Calculated properties

formula; system; theory; remark; result
Hf(NEtMe)4 adsorbed on chlorinated monoclinic HfO2(-111), with 2.3 terminal Cl and 6.9 bridging Cl per nm²; molecular adsorption, coverage 0.76 nm⁻²; rev-vdW-DF2//r²SCAN+rVV10; not checked against measurements; E_slab+ads − E_slab − E_ads,free -0.78 eV
OH-terminated α-cristobalite SiO2(101) with 4.9 single Si-OH groups per nm²; band of the symmetric C-H stretch of CH3 bonded to Si (3 modes per cell) at the reacting site before the step O-SiMe3* + HfCl4 → O-HfCl3* + SiMe3Cl (earlier: SiMe3(NMe2) binds at O-H and loses NMe2 as HNMe2), 1.6 nm² supercell; r²SCAN+rVV10; not checked against measurements; IR intensity per cell with the field normal to the surface 2.1 km/mol